DFT results

Compound & Symmetry & Case & Theory & Energy in RPBE above the lower structure in its try's report [meV per atom] \\
\hline
trigonal Ta$_2$MgO$_6$ & P321 & compare: structure & RPBE against the same structure relaxed again & 29 \\
monoclinic NiP$_2$ & - & compare: structure & RPBE against the same structure relaxed again & 1 \\
anatase-type ZrO$_2$ & - & compare: structure & RPBE against the same structure relaxed again & -31 \\
hexagonal SnNiEr & P6$_3$mc & compare: structure & RPBE against the same structure relaxed again & 44 \\